formula & system & method & remark & quadrupole coupling C_Q of ⁶⁷Zn [MHz] & field-gradient asymmetry η \\
\hline
InGaZnO$_{4}$ (amorphous, quench rate = 270 K/ps) & Zn atom (bonded to 5 O; 3.55 Å from the defect) at interstitial H (charge +1; as a hydroxyl; nearest metals Ga at 2.3 Å, In at 2.5 Å, Ga at 2.5 Å, Zn at 2.6 Å and Ga at 2.7 Å) & DFT-r2SCAN & such values missed their lab check; a learned potential made the glass; the sign means little, as η is near 1 & -18.8 & 0.99 \\